Simulation summary

crystal, symmetry, case, method, result
ordered Sn₀.₀₆₂₅Ge₀.₁₈₇₅Si₀.₇₅, #8, -, DFT-PBEsol, lattice constant a 17.07 Å; lattice constant b 3.921 Å; lattice constant c 12.99 Å
Ge1 Si3 Ti3 W1, #6, "substitutional aluminum on the silicon site (next to 4 Ge, 2 Si, 4 Ti and 2 W), 8.33% Al-doped", DFT-r2SCAN, lattice constant a 4.890 Å; lattice constant b 3.003 Å; lattice constant c 8.224 Å; mean distance from the doped site to its 12 nearest neighbours 2.791 Å; change in volume per atom 0.386 %
Ag₃SBr (silver sulfide bromide), #146, -, DFT-r2SCAN, lattice constant a 6.764 Å; lattice constant c 8.466 Å
In3Al3AsSb5, Pmm2, "Sn substituting for In (site 3 of 3), 1 in 6", DFT-r2SCAN, lattice constant a 4.424 Å; lattice constant b 4.509 Å; lattice constant c 18.83 Å; mean distance from the doped site to its 4 nearest neighbours 2.800 Å; change in volume per atom 1.012 %